- monoclinic In5 Pd7 (#10): derived from the RPA on formation and cohesion (on r2SCAN's orbitals) compound formation energy per indium atom in the random phase approximation -1.43 eV